Calculated properties

compound, symmetry, system, theory, vacuum work function [eV]
Nb3W4Mo intermetallic, "P4mm, tetragonal", "(110) slab, 11.2-Å-thick slab", HSE06, 4.70
WSeTe, "C2/m, monoclinic", "two-dimensional crystal, layer count 2", rVV10, 4.74
Ca4Pd2N (calcium palladium nitride), "I4/mmm, tetragonal", "(100) slab, 4.7-Å-thick slab", HSE03, 2.65
HfZr2TiN2 (hafnium zirconium titanium nitride), "Amm2, orthorhombic", "(010) slab, 7.6-Å-thick slab", GGA-PBEsol, 3.38